Computed values

PBEsol gives a (10-10) slab of Sc3Ir2Co (space group #164) (3.9 Å thick film) a magnetic moment per atom of 0.00 Bohr magnetons per atom.
LDA gives HfZr2S2Te4 (space group #8) a density of states within about 0.4 eV of the Fermi energy of 0.293 states/eV per atom.